DFT results

At the DFT-HSE06 level, CuSi<sub>2</sub>P<sub>3</sub> [Cc] shows a theoretical widest gap near the Fermi level of 0.978 eV and a theoretical gap between filled and empty levels of 0.978 eV. At the PBE0 level, RuLaBa2O6 [P-1] (remark: not the ground state; doubtful) shows a theoretical widest gap near the Fermi level of 2.931 eV and a theoretical gap between filled and empty levels of 2.931 eV. According to CAM-B3LYP, a neutral indium-on-scandium antisite (In<sub>Sc</sub>) (site 2 of 3) in YSc<sub>6</sub>InN<sub>8</sub> [P4/mmm] (32-atom supercell) (remark: doubtful) has a theoretical widest gap near the Fermi level of 4.329 eV. At the DFT-r2SCAN level, substitutional selenium on the bromine site (Se<sub>Br</sub>) in a sheet of Sc<sub>2</sub>O<sub>2</sub>ClBr (1-in-4 replacement) shows a theoretical widest gap near the Fermi level of 2.116 eV and a theoretical gap between filled and empty levels of 0.663 eV. According to r2SCAN+D3(BJ)-ATM, substitutional gallium on the silicon site (Ga<sub>Si</sub>) in La<sub>3</sub>CuSiS<sub>7</sub> [P6<sub>3</sub>] (1-in-4 replacement) has a theoretical widest gap near the Fermi level of 2.079 eV and a theoretical gap between filled and empty levels of 0.000 eV. At the LC-ωPBE level, a neutral sulfur interstitial (S<sub>i</sub>) in Cd<sub>4</sub>ZnSSe<sub>4</sub> [R3m] (30-atom supercell) shows a theoretical widest gap near the Fermi level of 6.278 eV and a theoretical gap between filled and empty levels of 6.278 eV. According to DFT-r2SCAN, neutral oxygen at an interstitial site (O<sub>i</sub>) in Ga<sub>5</sub>AlN<sub>3</sub>Sb<sub>3</sub> [Cm] (36-atom supercell) has a theoretical widest gap near the Fermi level of 0.210 eV and a theoretical gap between filled and empty levels of 0.210 eV. According to DFT-HSE06, SrCaPI [R3m] has a theoretical widest gap near the Fermi level of 2.378 eV and a theoretical gap between filled and empty levels of 2.378 eV. At the DFT-HSE06 level, HgZn<sub>3</sub>Se<sub>4</sub> [Pmn2<sub>1</sub>] shows a theoretical widest gap near the Fermi level of 1.611 eV and a theoretical gap between filled and empty levels of 1.611 eV. At the CAM-B3LYP level, a neutral O interstitial in KHClI [Pm] (32-atom cell) shows a theoretical widest gap near the Fermi level of 7.252 eV and a theoretical gap between filled and empty levels of 7.252 eV. According to DFT-HSE06, substitutional cadmium on the gallium site (Cd<sub>Ga</sub>) (site 4 of 5) in InGa<sub>5</sub>P<sub>4</sub>As<sub>2</sub> [Cm] (1-in-15 replacement) has a theoretical widest gap near the Fermi level of 1.520 eV and a theoretical gap between filled and empty levels of 0.000 eV. According to DFT-HSE06, a neutral antimony-on-bismuth antisite (Sb<sub>Bi</sub>) in Li<sub>2</sub>BiSbTe<sub>4</sub> [P2/m] (32-atom supercell) has a theoretical widest gap near the Fermi level of 1.247 eV and a theoretical gap between filled and empty levels of 1.247 eV. At the HISS level, delafossite LaCuO2 [R-3m] shows a theoretical widest gap near the Fermi level of 4.383 eV and a theoretical gap between filled and empty levels of 4.383 eV. At the HISS level, substitutional germanium on the silicon site (Ge<sub>Si</sub>) in wurtzite-kesterite Cu<sub>2</sub>ZnSiS<sub>4</sub> (1-in-4 replacement) shows a theoretical widest gap near the Fermi level of 3.155 eV and a theoretical gap between filled and empty levels of 3.155 eV. Experimentally, undoped Cu2ZnSiS4 (α, orthorhombic) has a band gap of 3.25 eV. According to M11, Cu<sub>2</sub>ZrSSeTe [P-1] has a theoretical widest gap near the Fermi level of 5.399 eV and a theoretical gap between filled and empty levels of 5.399 eV. At the r2SCAN+rVV10 level, Bi substituting for Te (site 1 of 3) in HgZn3Te4 [Pmn21] (1 in 16) shows a theoretical widest gap near the Fermi level of 0.998 eV and a theoretical gap between filled and empty levels of 0.000 eV.